crystal, case, functional, remark, quadrupole coupling C_Q of ¹⁷O [MHz], field-gradient asymmetry η
amorphous form of InGaZnO4, "O atom (bonded to 2 Ga and 1 Zn; 3.47 Å from the defect) at interstitial H (charge -1; as H on metal; nearest metals Zn at 1.7 Å, Ga at 1.7 Å, Ga at 3.1 Å, In at 3.4 Å and In at 3.4 Å)", r2SCAN, such values missed their lab check; a learned potential made the glass; usually not the lowest form at this charge; includes a lasting rearrangement of the glass, 4.76, 0.59